{"formula": "(100) LiF", "case": "ligand transfer F* + BFCl2 → Cl* + BF2Cl, which hands Cl to a top Li atom (originally bonded to 5 F), 1.18 nm² cell", "xc": "HSE06-D3(BJ)//r2SCAN+rVV10", "remark": "not checked against measurements", "energy of the most stable bound state found, relative to the separated reactants [eV]": -1.44, "ΔE_rxn from the most strongly bound state found to the separated products [eV]": 0.95}
{"formula": "one Ti atom adsorbed on 6% biaxially tensile-strained free-standing pristine monolayer h-BN", "case": "where it lands, in a periodic sheet of 72 atoms", "xc": "r2SCAN+rVV10", "E_HOMO vs. vacuum level on the side with the atom [eV]": -3.41, "lowest unoccupied molecular orbital (LUMO) energy with respect to the vacuum on the atom's side of the sheet [eV]": -2.09}
{"formula": "dissociation of adsorbed HCOOH to adsorbed CHOH and O on Rh(111) with 1.3 preadsorbed acetylacetonate ligands per nm²", "case": "1.57 nm² cell, acac: acetylacetonate", "xc": "r2SCAN+rVV10//rev-vdW-DF2", "remark": "the same calculation in rev-vdW-DF2 missed its lab check on clean surfaces' barriers; the barrier may be too high, as the path starts above the reactants' lowest state; any barrier to entering the layer is left out; the slab's lower magnetic state isn't used", "transition-state energy relative to the gas-phase reactant [eV]": 0.01}
{"formula": "C", "sg": "Fd-3m", "case": "Cl on C's site, net spin 2 μB at charge +1 and 3 μB at charge 0", "xc": "DD-r2SCAN + one-dimensional multiphonon theory with HSE06 coupling", "remark": "the spin is unsure; from an extrapolated curve; other routes probably dominate; such values missed their lab check badly, and real capture can be far faster", "direct multiphonon-emission cross section for conduction-band electron capture at 300 K, q = +1 [cm²]": 3.9e-23}
{"formula": "H diffusing outward at the W(100) surface", "case": "1.2 H atoms/nm², from its most stable site 2.15 to 4.3 Å deep to that up to 2.15 Å deep", "xc": "BEEF-vdW on rescaled rev-vdW-DF2 geometries", "remark": "the same calculation in rev-vdW-DF2 missed its lab check", "overall activation energy (no ZPE) [eV]": 0.36}
{"formula": "gas-phase formation of SiHCl2SiBr3 and HBr from SiBr4 and SiH2Cl2 by silylation", "xc": "PW6B95-D3(BJ)//ωB97X-D3(BJ)", "remark": "not checked against measurements", "molar reaction enthalpy ΔrH at T = 298 K [kJ/mol]": 74.0}
{"formula": "surface reaction CH3CH2I_ads → C2H5_ads + I_ads on Ru(0001) with 9.8 × 10¹⁴ cm⁻² of preadsorbed CO", "case": "1.02 nm² cell", "xc": "harmonic transition-state theory on optB88-vdW//rev-vdW-DF2", "remark": "the same calculation in rev-vdW-DF2 missed its lab check on clean surfaces' barriers", "log10(k1/s⁻¹), forward step, T = 200 °C": 5.3, "log10(k1/s⁻¹), forward step, T = 300 °C": 6.6, "log10(k1/s⁻¹), forward step, T = 400 °C": 7.5, "300 °C reverse rate constant per site at unit coverages, log10(k/s⁻¹)": 2.0}
{"formula": "orthorhombic Hf0.5Zr0.5O2(100)/amorphous SiO2 stack", "case": "Hf atom (bonded to 6 O at 1.95 to 2.32 Å; 2.7 Å from the defect's centre; 1.3 Å into the orthorhombic Hf0.5Zr0.5O2 from the interface) at an O vacancy (charge +2; 3.0 Å into the orthorhombic Hf0.5Zr0.5O2 from the interface) in a stack", "xc": "HSE06 ΔSCF", "remark": "atoms' shifts narrowly missed their lab check; one small model of the interface; the alloy is an ordered stand-in; the frozen core made Hf's shifts 21% too large in test molecules", "EB(Hf 4f, with defect) − EB(Hf 4f, same atom without defect) [eV]": 0.31}
{"formula": "Co in fcc Ir (at the Σ3 (112)[1-10] STGB)", "case": "substituting for Ir, 5.52 solute atoms per nm²", "xc": "PBEsol + Landauer transport", "remark": "the same calculation in r2SCAN missed its lab check on pure metals' clean boundaries; the functionals differ widely on the added resistance; what a magnetic solute adds depends strongly on the functional; may not be converged", "RA_↑ [fΩ m²]": 1.38, "spin-down resistance-area product [fΩ m²]": 1.24}
{"formula": "monoclinic HfO2", "sg": "P21/c", "case": "In on Hf's site next to Si on Hf's site, charge 0, spin 1/2, about C1 symmetry, nucleus: Hf with 7 O at 2.02 to 2.33 Å, 3.54 Å from the atom with the most spin", "xc": "PBEsol on HSE06 geometries", "remark": "a lower, rearranged state exists; the isotropic part lacks core polarization", "A_iso(¹⁷⁷Hf) [MHz]": -9.36, "¹⁷⁷Hf dipolar HFC A_dip (A∥ = A_iso + 2A_dip) [MHz]": 0.68}
{"formula": "In-Ga-Zn oxide (amorphous, 2:1:1 metal atomic ratio)", "case": "O atom (neighbours Ga at 2.03 Å (which has 5 O), In at 2.11 Å (5 O), In at 2.14 Å (5 O), In at 2.24 Å (4 O); 2.49 Å from the defect) at an O vacancy holding one H (charge +1; as H on metal; the missing O was bonded to 3 In; nearest metals In at 1.9 Å, In at 2.1 Å, In at 2.3 Å, In at 3.1 Å and Ga at 3.3 Å)", "xc": "HSE06 on r2SCAN geometries", "remark": "such values missed their lab check; a learned potential made the glass; the sign means little, as η is near 1", "nuclear quadrupole coupling constant C_Q of ¹⁷O [MHz]": 1.83, "quadrupolar asymmetry": 0.83}
{"formula": "single Hf adatom on 1L h-BN", "xc": "r2SCAN+rVV10", "remark": "this method missed its lab check on barriers", "Ed (hopping, easiest direction) [eV]": 0.166}
{"formula": "antimony telluride (Sb2Te3)", "case": "Sb primary knock-on atom (PKA), tetradymite structure, bonded to 6 Te, 140-atom cell at 0 K, at r2SCAN+rVV10's lattice, kicked about 3° off the line of one of its bonds, away from that neighbour, 3° from pointing at a bonded neighbour, 127° from the c axis, on a line that passes 0.2 Å from the Te atom 3.2 Å ahead", "xc": "r2SCAN molecular dynamics", "peak displacement of the struck atom (6.91 eV recoil) [Å]": 1.21, "peak displacement of the struck atom (9.95 eV recoil) [Å]": 1.32, "peak displacement of the struck atom (11.9 eV recoil) [Å]": 1.38, "peak displacement of the struck atom (14.3 eV recoil) [Å]": 1.44, "peak displacement of the struck atom (17.2 eV recoil) [Å]": 1.50, "peak displacement of the struck atom (20.6 eV recoil) [Å]": 1.56}
{"formula": "4H-silicon carbide", "sg": "P63mc", "case": "magnesium–carbon defect pair (Mg_Si–C_i), 4H polytype, charge -1, Cs symmetry, local vibrational mode: the only one, mainly a stretch of C-C", "xc": "r²SCAN", "mode kinetic energy fraction on the defect C": 0.50, "fractional contribution to the mode kinetic energy from one C neighbor 1.28 Å from the defect's C": 0.49, "vibration angle of the defect's C atom with respect to the c-axis [degrees]": 85}
{"formula": "tetragonal P4mm PbTiO3(001) ferroelectric capacitor with Pt(001) electrodes under short-circuit boundary conditions", "case": "17 cation planes thick, ending in TiO2, fcc Pt strained to fit the film, abrupt single-domain model, with Al in place of all the outermost cations at its top interface, polarized toward the top interface, reached by spontaneous reversal from the opposite polarity, at the interface that the polarization points away from", "xc": "r2SCAN+rVV10", "remark": "not checked against measurements; the film reconstructed here", "interlayer spacing between the last cation layer of the film and the first electrode layer [Å]": 2.32, "rumpling of the electrode's first atomic plane [Å]": 0.00, "areal charge density σ of the nearer electrode half from Bader analysis [e/nm²]": 1.33, "mean Bader charge q_Bader of the film's outermost O [e]": -1.10, "maximum protrusion of film oxygen beyond the film's outermost cations [Å]": 0.23}
{"formula": "amorphous In-Zn-O with In:Zn = 1:2", "case": "O atom (bonded to 1 In and 3 Zn; 3.09 Å from the defect) at an O vacancy (charge 0; the missing O was bonded to 2 In and 1 Zn; nearest metals Zn at 1.6 Å, In at 1.7 Å, In at 1.8 Å, In at 3.3 Å and Zn at 3.6 Å)", "xc": "r²SCAN", "remark": "not checked against measurements; a learned potential made the glass; with the core hole its sign may differ", "initial-state O 1s core-level binding energy shift relative to the O average in the defect-free film [eV]": -0.11, "change in the atom's initial-state O 1s binding energy on introducing the defect [eV]": 0.02}
{"formula": "reaction Ru(tmm)(CO)3* → Ru(CO)3* + tmm* on Al/Ru-terminated RuAl(110)", "case": "tmm: trimethylenemethane", "xc": "optB88-vdW//rev-vdW-DF2", "remark": "the same calculation in rev-vdW-DF2 missed its lab check; a pose with a barely broken bond is lower; DFT didn't follow the whole path", "energy barrier for the surface reaction from the adsorbed initial state [eV]": 0.28}
{"formula": "gaseous SbOF2", "case": "name: difluorooxoantimony", "xc": "binary-encounter-Bethe (BEB) theory on G0W0 levels//ωB97X-D3(BJ)", "remark": "not checked against measurements", "total EI cross section (12 eV) [Å²]": 0.000356, "total EI cross section (15 eV) [Å²]": 0.321, "total EI cross section (20 eV) [Å²]": 1.67, "total EI cross section (30 eV) [Å²]": 3.99, "total EI cross section (50 eV) [Å²]": 6.30, "total EI cross section (70 eV) [Å²]": 7.14}
{"formula": "monoclinic zirconia", "case": "aluminum–aluminum defect pair (Al_Zr–Al_Zr), charge 0, atom: Al with 6 O at 1.84 to 2.20 Å, part of the defect", "xc": "r²SCAN", "Al Bader charge q (ground state) [e]": 2.51}
{"formula": "GaN(10-10) surface passivated with one fluorine atom on every top-layer gallium and one hydrogen atom on every top-layer nitrogen", "case": "etch step *Ga + *NH + HF(g) + HF(g) → *Ga-F + *NH-H + HF(g) (HF splitting its H-F bond over Ga and NH, with a second HF as the proton's relay), 0.99 nm² cell", "xc": "HSE06-D3(BJ)//r2SCAN+rVV10", "remark": "the product has a lower form", "calculated HOMO–LUMO gap of the thin slab after the step (including surface states, any gaseous product removed) [eV]": 3.79, "E_HOMO of the reacted slab (E_vac = 0, any gas product removed) [eV]": -8.88, "lowest unoccupied orbital energy ε_LUMO of the slab relative to E_vac (post-step, any volatile product removed) [eV]": -5.09}
{"formula": "third transition state in the aqueous cleavage of the Ge-N bond of GeF3-NHGe(OH)3 (a cluster model of the oxidised surface of a nitride of Ge) by HF with H3O⁺", "case": "3 further explicit waters, etchant at 1 mol/L, its parts already together, associative path; at this point: Ge-F forms and 2 H transfers", "xc": "ωB97M-V/SMD//B3LYP-D4", "Ge(central)–N(leaving) Wiberg index": 0.57, "intrinsic atomic orbital partial charge on the central germanium atom [e]": 1.86, "leaving-nitrogen IAO charge [e]": -0.88, "forming-bond Ge–F Wiberg index": 0.04}
{"formula": "O vacancy with added 2 H near the interface of SiO2 on Si(001) (model 3)", "case": "0.3 Å into the Si from interface 1", "xc": "HSE", "remark": "one site in one model", "total spin magnetisation in charge state +1 [μB]": 1, "peak single-atom spin from Hirshfeld population analysis, on Si, in the +1 charge state [μB]": 0.41}
{"formula": "amorphous In-Ga-O with In:Ga = 1:2", "case": "O atom (bonded to 1 In and 2 Ga; 3.87 Å from the defect) at interstitial H (charge +1; as a hydroxyl; nearest metals Ga at 2.5 Å, Ga at 2.6 Å, Ga at 2.8 Å, Ga at 2.9 Å and In at 3.1 Å)", "xc": "LAK on r2SCAN geometries", "remark": "such values missed their lab check; a learned potential made the glass; includes a lasting rearrangement of the glass", "nuclear quadrupole coupling constant C_Q of ¹⁷O [MHz]": 3.67}
{"formula": "individual Br atom on an unsupported graphene layer without defects", "xc": "RPBE-D3(0) on r2SCAN+rVV10 geometries", "remark": "r2SCAN+rVV10 missed the one such barrier measured; bonds of the sheet break open; the atom probably desorbs more easily than it passes; partly strain, at r2SCAN+rVV10's lattice constant", "ΔE‡ for passage through the sheet (from the landing site) [eV]": 13.82}